When substitutional Os on the Zr site in monoclinic ZrO2 in P2_1/c, no. 14 (charge -1, spin 1/2, about C1 symmetry, nucleus: Zr with 7 O at 2.04 to 2.29 Å, 3.34 Å from the atom with the most spin) is calculated with r²SCAN on HSE06 geometries (remark: hardly checked against measurements for such a metal; the isotropic part lacks core polarization; in a test radical the isotropic part was over 25% off the all-electron value), the Zr-91 spin-dipolar hyperfine constant A_dip (A∥ = A_iso + 2A_dip) is -0.69 MHz.